Computed values

m-HfO2, Al dopant on a Hf site neighboring a W dopant on a Hf site, charge 0, spin 1/2, about C1 symmetry, nucleus: Hf with 7 O at 2.03 to 2.31 Å, 3.49 Å from the atom with the most spin by hybrid DFT (HSE06) (remark: hardly checked against measurements for such a metal; the isotropic part lacks core polarization) => A_iso(¹⁷⁷Hf) 6.24 MHz, axial part (A∥ − A_iso)/2 of the ¹⁷⁷Hf hyperfine tensor -0.19 MHz